Compound & Symmetry & Case & Functional & Remark & E$_{form}$ [eV] \\
\hline
C2 Hf1 Ta1 & P4/mmm, tetragonal & neutral Va$_\text{C}$ (next to 4 Hf and 2 Ta), 32-atom cell, chemical potentials of the pure elements & rev-vdW-DF2 & doubtful: it includes the strain energy of another functional's geometry & 1.56 \\